Hf-Pt-Au compound Hf2PtAu (P2_1/m)
functional: PBEsol
mean atomic volume: 18.9 Å^3/atom

zirconium zinc gallium carbide Zr4ZnGaC2 (P-6m2)
functional: r²SCAN
mean atomic volume: 17.0 Å^3/atom

Pt-Al compound Pt5Al (P-62m)
functional: r²SCAN
mean atomic volume: 15.0 Å^3/atom

La-Pd-Ga compound LaPd2Ga2 (P4/nmm)
functional: PBEsol
mean atomic volume: 19.2 Å^3/atom